Simulation summary

compound & case & functional & result \\
\hline
Sn_2 on clean W-terminated WC(0001) & lowest-energy structure lying parallel to the surface & r²SCAN+rVV10 & minimum intra-cluster Sn-Sn bond length 2.98 Å; min. distance to a surface tungsten atom 2.78 Å; net Bader charge of the cluster -0.04 e; total Hirshfeld spin moment of the cluster 0.0 μB; cluster adhesion energy referenced to the unrelaxed gas-phase cluster in its supported shape (positive means bound) 6.63 eV \\
tin cluster (n = 2) on a bare NiAl(110) substrate & lowest-energy structure lying parallel to the surface & r²SCAN+rVV10 & minimum intra-cluster Sn-Sn bond length 3.40 Å; min. distance to a surface nickel atom 2.64 Å; net Bader charge of the cluster 0.23 e; total Hirshfeld spin moment of the cluster 0.0 μB; cluster adhesion energy referenced to the unrelaxed gas-phase cluster in its supported shape (positive means bound) 6.29 eV \\